DFT results

Within HSE06 on r2SCAN geometries, a Ga atom (neighbours O at 1.83, 1.85 and 1.90 Å; nearest metal Zn at 2.87 Å; 1.69 Å from the defect) with the most spin in its sphere at an O vacancy (charge +1; the missing O was bonded to 1 In, 1 Ga and 1 Zn; nearest metals Ga at 1.7 Å, Zn at 1.9 Å, In at 2.3 Å, Ga at 2.8 Å and Ga at 3.3 Å) in a-InGaZnO<sub>4</sub> at a low density of 5.53 g/cm³ (remark: a learned potential made the glass; this form is never the stable one in HSE06) is found to have a l = 0 component of the spin population in the atom's PAW augmentation sphere of 0.086 electrons, a p-electron spin moment of the atom within its PAW sphere of 0.101 electrons and a local d spin magnetization in the PAW sphere of 0.012 electrons.